{"compound": "amorphous In-Ga-Zn oxide (In:Ga:Zn = 3:2:1)", "system": "O atom (bonded to 1 In and 2 Ga; 3.80 Å from the defect) at interstitial H (charge +1; as a hydroxyl; nearest metals Ga at 2.4 Å, In at 2.6 Å, In at 2.9 Å, In at 2.9 Å and In at 3.1 Å)", "method": "LAK on r2SCAN geometries", "remark": "such values missed their lab check; a learned potential made the glass; includes a lasting rearrangement of the glass; the sign means little, as η is near 1", "¹⁷O QCC (C_Q) [MHz]": 5.41}
{"compound": "non-crystalline In–Ga–Zn oxide with [In]:[Ga]:[Zn] = 4:2:3", "system": "O atom (bonded to 2 In and 2 Zn; 3.08 Å from the defect) at an O vacancy holding one H (charge -1; as H on metal; the missing O was bonded to 3 In and 1 Zn; nearest metals In at 1.9 Å, In at 2.2 Å, In at 2.2 Å, In at 2.4 Å and Zn at 2.9 Å)", "method": "HSE06 on r2SCAN geometries", "remark": "such values missed their lab check; a learned potential made the glass; it may ionize in a larger cell; metals trap two of the electrons, and in HSE06 such forms are almost never as stable as charge +1", "¹⁷O QCC (C_Q) [MHz]": 3.13}
{"compound": "low-density amorphous structure of InGaZnO4 at 5.24 grams per cubic centimetre", "system": "O atom (bonded to 2 In, 1 Ga and 1 Zn at 1.93 to 2.27 Å), defect-free quenched configuration #2", "method": "r²SCAN", "remark": "such values missed their lab check; a learned potential made the glass", "¹⁷O QCC (C_Q) [MHz]": 2.73, "asymmetry parameter η of the electric field gradient tensor": 0.80}
{"compound": "non-crystalline In–Ga–Zn oxide with [In]:[Ga]:[Zn] = 1:3:6", "system": "O atom (bonded to 1 Ga and 2 Zn; 2.64 Å from the defect) at interstitial H (charge +1; as a hydroxyl; nearest metals Ga at 2.4 Å, Zn at 2.6 Å, Zn at 2.7 Å, Zn at 2.8 Å and Ga at 3.2 Å)", "method": "LAK on r2SCAN geometries", "remark": "such values missed their lab check; a learned potential made the glass", "¹⁷O QCC (C_Q) [MHz]": 3.72}
{"compound": "Ga-Zn-O in the amorphous phase (Ga:Zn at. ratio 2:1)", "system": "O atom (bonded to 2 Ga and 1 Zn; 2.76 Å from the defect) (the lower in coupling of 2 such) at an O vacancy (charge 0; the missing O was bonded to 2 Ga and 2 Zn; nearest metals Ga at 1.4 Å, Ga at 1.6 Å, Zn at 2.1 Å, Zn at 2.6 Å and Ga at 3.4 Å)", "method": "LAK on r2SCAN geometries", "remark": "such values missed their lab check; a learned potential made the glass", "¹⁷O QCC (C_Q) [MHz]": 5.55}
{"compound": "non-crystalline In–Ga–Zn oxide with [In]:[Ga]:[Zn] = 1:1:2", "system": "O atom (bonded to 1 In, 1 Ga and 2 Zn at 1.87 to 2.25 Å), defect-free quenched configuration #6", "method": "HSE06 on r2SCAN geometries", "remark": "such values missed their lab check; a learned potential made the glass", "¹⁷O QCC (C_Q) [MHz]": -2.94}
{"compound": "non-crystalline In–Ga–Zn oxide with [In]:[Ga]:[Zn] = 1:1:4", "system": "O atom (bonded to 1 Ga and 2 Zn; to 1 Ga and 3 Zn without the defect; 1.57 Å from the defect) at interstitial H (charge +1; as a hydroxyl; nearest metals Zn at 2.3 Å, Zn at 2.4 Å, Zn at 2.4 Å, In at 2.5 Å and Zn at 2.6 Å)", "method": "LAK on r2SCAN geometries", "remark": "such values missed their lab check; a learned potential made the glass; includes a lasting rearrangement of the glass", "¹⁷O QCC (C_Q) [MHz]": 3.26}
{"compound": "non-crystalline In–Ga–Zn oxide with [In]:[Ga]:[Zn] = 5:1:3", "system": "O atom (bonded to 1 Ga and 2 Zn at 1.81 to 1.93 Å), defect-free quenched configuration #2", "method": "r2SCAN with semicore states", "remark": "such values missed their lab check; a learned potential made the glass", "¹⁷O QCC (C_Q) [MHz]": 3.31}
{"compound": "amorphous In-Zn oxide (In:Zn = 1:3)", "system": "O atom (bonded to 2 In and 2 Zn; 3.91 Å from the defect) at interstitial H (charge +1; as a hydroxyl; nearest metals Zn at 2.4 Å, Zn at 2.5 Å, Zn at 2.6 Å, In at 2.7 Å and Zn at 2.8 Å)", "method": "r²SCAN", "remark": "such values missed their lab check; a learned potential made the glass; includes a lasting rearrangement of the glass", "¹⁷O QCC (C_Q) [MHz]": -1.95, "asymmetry parameter η of the electric field gradient tensor": 0.80}
{"compound": "non-crystalline In–Ga–Zn oxide with [In]:[Ga]:[Zn] = 3:1:1", "system": "O atom (bonded to 2 In and 1 Zn at 1.96 to 2.23 Å), defect-free quenched configuration #3", "method": "r²SCAN", "remark": "such values missed their lab check; a learned potential made the glass; the sign means little, as η is near 1", "¹⁷O QCC (C_Q) [MHz]": 5.00, "asymmetry parameter η of the electric field gradient tensor": 1}
{"compound": "amorphous Ga-Zn oxide (Ga:Zn = 5:1)", "system": "O atom (bonded to 2 Ga and 1 Zn; 2.84 Å from the defect) at an O vacancy holding two H (charge 0; as two H on metals; the missing O was bonded to 3 Ga; nearest metals Ga at 1.6 Å, Ga at 2.0 Å, Ga at 2.1 Å, Ga at 3.5 Å and Ga at 3.5 Å)", "method": "r²SCAN", "remark": "such values missed their lab check; a learned potential made the glass", "¹⁷O QCC (C_Q) [MHz]": 4.12, "asymmetry parameter η of the electric field gradient tensor": 0.36}
{"compound": "Ga-Zn-O in the amorphous phase (Ga:Zn at. ratio 1:2)", "system": "O atom (bonded to 2 Ga and 1 Zn; 2.46 Å from the defect) at an O vacancy holding one H (charge -1; as H on metal; the missing O was bonded to 1 Ga and 3 Zn; nearest metals Zn at 1.5 Å, Zn at 1.6 Å, Zn at 1.8 Å, Zn at 2.0 Å and Zn at 3.3 Å)", "method": "LAK on r2SCAN geometries", "remark": "such values missed their lab check; a learned potential made the glass; metals trap two of the electrons, and in HSE06 such forms are almost never as stable as charge +1", "¹⁷O QCC (C_Q) [MHz]": -4.30}
{"compound": "non-crystalline In–Ga–Zn oxide with [In]:[Ga]:[Zn] = 3:1:2", "system": "O atom (bonded to 2 In, 1 Ga and 1 Zn; to 1 In, 1 Ga and 1 Zn without the defect; 3.13 Å from the defect) at an O vacancy (charge +2; the missing O was bonded to 4 In; nearest metals In at 2.0 Å, In at 2.3 Å, In at 2.4 Å, In at 2.4 Å and Ga at 3.3 Å)", "method": "HSE06 on r2SCAN geometries", "remark": "such values missed their lab check; a learned potential made the glass; includes a lasting rearrangement of the glass; the sign means little, as η is near 1", "¹⁷O QCC (C_Q) [MHz]": 2.49}
{"compound": "non-crystalline In–Ga–Zn oxide with [In]:[Ga]:[Zn] = 2:1:1", "system": "O atom (bonded to 2 In and 1 Zn; 2.83 Å from the defect) at an O vacancy holding one H (charge +1; as H on metal; the missing O was bonded to 2 In and 1 Ga; nearest metals In at 2.1 Å, In at 2.4 Å, Zn at 2.6 Å, Ga at 2.7 Å and Zn at 3.1 Å)", "method": "HSE06 on r2SCAN geometries", "remark": "such values missed their lab check; a learned potential made the glass; the sign means little, as η is near 1", "¹⁷O QCC (C_Q) [MHz]": -5.77}
{"compound": "non-crystalline In–Ga–Zn oxide with [In]:[Ga]:[Zn] = 1:3:2", "system": "O atom (bonded to 3 Ga at 1.86 to 1.89 Å), defect-free quenched configuration #1", "method": "r²SCAN", "remark": "such values missed their lab check; a learned potential made the glass", "¹⁷O QCC (C_Q) [MHz]": 5.63, "asymmetry parameter η of the electric field gradient tensor": 0.42}
{"compound": "In-Zn-O in the amorphous phase (In:Zn at. ratio 1:1)", "system": "O atom (bonded to 2 In and 2 Zn; 2.87 Å from the defect) at interstitial H (charge +1; as a hydroxyl; nearest metals Zn at 2.2 Å, Zn at 2.4 Å, Zn at 2.5 Å, In at 2.6 Å and In at 2.7 Å)", "method": "LAK on r2SCAN geometries", "remark": "such values missed their lab check; a learned potential made the glass; includes a lasting rearrangement of the glass", "¹⁷O QCC (C_Q) [MHz]": 1.50}